RbI7 (P21/c)
functional: r2SCAN+rVV10
volume per atom: 46.1 Å3/atom

RbYO2 (P63/mmc)
functional: r²SCAN
volume per atom: 17.1 Å3/atom